Calculated properties

At the r²SCAN ΔSCF on r²SCAN+rVV10 geometries level, a surface Cu atom (bonded to H and 8 Cu, and to Cl of the adsorbate; 0.1 Å above the adsorbate-free surface's top heavy atom) beside reacted HCl (split into Cl (on Cu) and H (on Cu)) on bare Cu(100) (coverage 0.99 per nm²) (remark: other products may be lower) shows an EB(Cu 2p3/2) (EF = 0, calibrated to one experimental line) of 932.68 eV, an EB(Cu 2p3/2) − EB(substrate Cu 2p3/2) of -0.12 eV, a ΔBE_initial(Cu 2p3/2) vs. substrate peak of -0.39 eV and a final-state contribution to the Cu 2p3/2 core-level shift relative to the substrate peak of 0.27 eV.